GaAlBi2 [#160] | DFT-PBEsol (remark: without LO-TO splitting) | highest Γ-point phonon frequency 282 cm-1
MgZr2Rh [#99], at 6 GPa | hybrid DFT (HSE06) (remark: without LO-TO splitting) | highest Γ-point phonon frequency 313 cm-1
Ga2Si2O7 [#12] | DFT-PBEsol | orientationally averaged effective hole mass (harmonic average) 1.537 m0 | isotropic shear modulus μ (Hill approximation) 60.71 GPa | aggregate Young's modulus Y (VRH) 164.2 GPa | ω_max(Γ) of the simulation cell 1197 cm-1 | Poisson's ratio (Voigt–Reuss–Hill average) 0.352 | isotropic aggregate V_P 7.727 km/s
TaW6 [#166] | hybrid DFT (HSE06) | enthalpy of formation -0.07 eV/atom
Sr2ZnO3 [Pnma], +2% biaxial strain in the (100) plane, other dimensions held | DFT (r2SCAN) | mean nearest-neighbour (NN) spacing 2.177 angstrom | shortest O nearest-neighbour distance 1.963 angstrom | maximum first-shell bond length around oxygen 2.042 angstrom
TiAgCu4 [#216] | PET-MAD-S 1.6 (machine-learned potential) | minimum optical phonon frequency ω_min at the Γ point (imaginary modes negative) 87.23 cm-1
Ba2Zn2SiPb [#187], +2.25% shear, axes [1-100] and [11-20] | hybrid DFT (HSE06) (remark: without LO-TO splitting) | highest Γ-point phonon frequency 225 cm-1
AgCuZnSiSe4 [I-4], -0.5% biaxial strain in the (100) plane | hybrid DFT (HSE06) | calculated energy gap 1.44 eV
MgScCuSn [#216] | HISS | isotropic shear modulus μ (Hill approximation) 31.47 GPa | aggregate Young's modulus Y (VRH) 82.38 GPa | elastic stiffness constant C11 96.75 GPa | elastic stiffness constant C12 59.34 GPa | elastic stiffness constant C44 44.60 GPa | Poisson's ratio (Voigt–Reuss–Hill average) 0.309
Sr2Ag2Al [#71] | hybrid DFT (HSE06) | enthalpy of formation -0.27 eV/atom
Ga3Al2P2Bi3 [#160] | r2SCAN+D4 | density of states N(E) averaged over approximately E_F ± 0.2 eV 0.038 states/eV per atom
MgSc4Zr [#123] | HISS | calculated energy gap 0.00 eV
Ni3Zn [#221], at the lattice parameters of Ni3Al | LDA (VWN) | total magnetic moment per atom 0.28 μ_B/atom
PbMg4SeTe4 [#139] | hybrid DFT (HSE06) | m_e* 0.27 m0
BaSrNi2Ru2Ge4 [C222], on the lattice of BaCaNi2Ru2Ge4 | MACE-MPA-0 (machine-learned potential) | minimum optical phonon frequency ω_min at the Γ point (imaginary modes negative) 70.52 cm-1
MoPt2-type VPt2, (010) in-plane biaxial strain of -0.75% | DFT-PBEsol | density of states N(E) averaged over approximately E_F ± 0.2 eV 0.662 states/eV per atom | average Fermi velocity 4.841 10⁵ m/s | strain energy per atom 1.876 meV per atom | half-trace of the in-plane stress tensor (compression negative) -2.775 GPa